First-principles data

r²SCAN predicts that trigonal ordered Sn0.25Si0.75O2 (space group P3221, #154) has a bulk modulus of 34 GPa. r2SCAN+D4 gives pyrophyllite dehydroxylate (Al2O11Si4) a net moment of 0.00 μB per atom. BSE on r2SCAN predicts that Rb2TeO3 (space group C2/m) has a linear dichroism of the O K edge of 3.36 Mb and a depth of the O K edge's first peak under the conduction band by the Bethe-Salpeter equation of 2.7 eV. r2SCAN+U+rVV10 predicts that cubic BaF6Ti (space group Fm-3m, #225) has a shear modulus of 15 GPa and a Young's modulus of 40 GPa. PBE0 predicts that monoclinic Ba3Ga3N5 (space group C2/c, #15) has a calculated least direct gap of 3.31 eV, a calculated band gap with spin-orbit coupling of 3.26 eV, a density of 6.02 g/cm³ and an energy above competing phases of 8 meV/atom. Experiment gives it a density of 6.004 g/cm³ (monoclinic, calculated from X-ray cell). r²SCAN predicts that the (112) surface of Pd5GeSb (space group P4/mmm) has a surface energy of 1.18 J/m². r2SCAN0 gives monoclinic Ga4O7Sr (space group C2/c, #15) a calculated least direct gap of 5.57 eV, a calculated band gap with spin-orbit coupling of 5.57 eV, a density of 4.72 g/cm³ and an energy above competing phases of 1 meV/atom. Boltzmann equation in r2SCAN+rVV10, with Li's mass set to 64 gives LiAlTe2 (space group I-42d) (temperature: 300, mass of: Li, mass: 64.0) a share of the lattice thermal conductivity that is tunnelling between modes at 300 K by the Boltzmann equation in r2SCAN, with one element's mass changed of 2.20 %, a share of the heat-carrying phonons' scattering that is by four-phonon collisions at 300 K by the Boltzmann equation in r2SCAN, with one element's mass changed of 14.4 %, a free path beyond which half of the heat is carried at 300 K by the Boltzmann equation in r2SCAN, with one element's mass changed of 79.4 nm, a lattice thermal conductivity along a at 300 K by the Boltzmann equation in r2SCAN, with one element's mass changed of 3.42 W/(m K), a lattice thermal conductivity along b at 300 K by the Boltzmann equation in r2SCAN, with one element's mass changed of 3.42 W/(m K) and a lattice thermal conductivity along c at 300 K by the Boltzmann equation in r2SCAN, with one element's mass changed of 4.08 W/(m K). r²SCAN predicts that a (107)-oriented surface of tetragonal Fe5Ni2 (space group I4/mmm, #139) has a surface energy of 2.40 J/m². PBEsol predicts that a (10-12)-oriented surface of hexagonal AlNV2 (space group P63/mmc, #194) has a work function of 3.90 eV. r²SCAN predicts that trigonal NV2 (space group P-3m1, #164) has a net moment of 0.00 μB per atom. r²SCAN predicts that monoclinic Ca3LiNi (space group P21/m, #11) has a volume of 30.2 Å³ per atom.